DFT results

| Formula | Space group | Case | Functional | Result | experiment |
|---|---|---|---|---|---|
| Zr3CN2 | Immm | (001) surface, 9.8 Å film | GGA-PBEsol | calculated bandgap energy 0.00 eV | - |
| rock-salt SrS | Fm-3m, no. 225 | (110) surface, 12.8 Å thick film | HSE | ionization energy 4.71 eV | - |
| CoCu | P-6m2, no. 187 | - | GGA-PBEsol | single-crystal elastic constant C11 327.5 GPa; single-crystal elastic constant C12 178.8 GPa; single-crystal elastic constant C13 104.3 GPa; single-crystal elastic constant C33 335.0 GPa; single-crystal elastic constant C44 53.79 GPa | - |
| Nb2O5 | Pmmn | (010) surface, 19.3 Å film | r2SCAN+rVV10 | ionization energy 6.09 eV | Nb2O5 (phase not stated): ionisation energy = 7.79 eV |